Calculated properties

According to LDA, K3AgCl4 in Cmmm has a calculated minimum vertical band gap of 2.769 eV. According to r2SCAN, ordered CsSnCl2.5I0.5 in Amm2 (ε_biax = +2% in the (001) plane) (remark: without LO-TO splitting) has a highest-frequency Γ mode without LO–TO splitting of 267 cm^-1. At the PBE0@PBE level, β-NaS (ε_biax = +1% in the (0001) plane) shows a calculated band gap of 3.13 eV. According to r2SCAN, ordered Ga0.5Al0.5P0.5Sb0.5 in Pmm2 (remark: without LO-TO splitting) has a highest-frequency Γ mode without LO–TO splitting of 397 cm^-1. At the r2SCAN level, YSc3Al4Si4 in Cm shows a mean distance between the silicon site and the 9 closest atoms of 2.753 Å. At the LDA level, In2SSe2 in R-3m shows a K0 of 43 GPa. At the r2SCAN level, ordered Cs0.25Rb0.75HPo in Imm2 (remark: without LO-TO splitting) shows a highest-frequency Γ mode without LO–TO splitting of 4248 cm^-1. According to LAK, Hf3SeS2 in Cmcm has a density of states within about 0.4 eV of the Fermi energy of 0.291 states/eV per atom. At the r2SCAN0 level, Al4P2AsSb in R3m shows a calculated minimum vertical band gap of 2.367 eV. According to EAM (force field), Pt8NiPd in P4/m has a cell volume per atom of 14.5 Å3/atom. At the PBEsol level, ordered In0.2Ga0.6Al0.2N in Imm2 shows a hole effective mass mh* harmonically averaged over directions of 0.418 m0, a Voigt–Reuss–Hill shear modulus of 91.69 GPa, a Hill Young's modulus EH of 234.8 GPa, a polycrystalline Poisson's ratio ν (Hill average) of 0.280 and a Vickers hardness (empirical model) of 13.85 GPa. At the TPSSh level, HfNb2O7 in Pa-3 (under an applied pressure of 4 GPa) shows a calculated band gap of 5.01 eV.